Crystal  Symmetry  Method  L* value  CIELAB a*  CIELAB b* (+ yellow, − blue)  C* (CIELAB color)
Ti2MoGe  P4/mmm  r²SCAN  80  0.00  3  3
HfFeIr  Imma  r²SCAN  80  1  0.00  1
BaCuSn3  I4mm  r²SCAN  81  1  1  2
ordered ZnIn0.5Al0.5  R-3m  r²SCAN  93  -1  -2  3
VNi  Pmma  r²SCAN  82  -1  1  1
Y2ScZn6  P6/mmm  r²SCAN  77  3  19  19
MgAu2Zn2  I4/mmm  r²SCAN  90  2  5  5
SrRh2Ga5  Immm  r²SCAN  81  0.00  3  3
Sc3SbTe2  C2/c  r2SCAN+rVV10  61  1  -5  5
Pd2Ag3  P21/m  r²SCAN  82  0.00  4  4
Ca3Mg7Ag4  C2/m  r²SCAN  93  -1  6  6
LaRuAl11  C2/m  r²SCAN  87  1  3  3
NbW3Te6Se2  Pmm2  r2SCAN+rVV10  71  -1  3  4
Cu2Sb3  R-3c  r²SCAN  92  -1  3  3
Ni4PtCu  Cmmm  r²SCAN  86  2  6  6
Ti4NiIr  P4/mmm  r²SCAN  81  -3  4  5
Pd3BiSe  Imma  r²SCAN  80  0.00  10  10
ordered ScAs0.5P0.5  P63/mmc  r²SCAN  69  0.00  -3  3
Ta12Sn3Bi  Pmmm  r²SCAN  79  -1  3  3
Ag2Zn  I4/mmm  r²SCAN  95  -2  21  21
TiSb  P213  r²SCAN  74  4  2  4
Sc2Al  I4/mmm  r²SCAN  76  7  7  10
NbMo  P4/nmm  r²SCAN  82  1  -1  2
K2Tl(CO3)2  C2/m  r²SCAN  39  23  -2  23